With HSE06@PBE, we obtain for SrZrN2 in R-3m a calculated minimum direct band gap of 1.854 eV.